Simulation summary

DFT (LDA) gives SiTeS (I212121) an alloy formation enthalpy from the I-42d parent compounds SiS2 and SiTe2 of 32.44 meV atom⁻¹.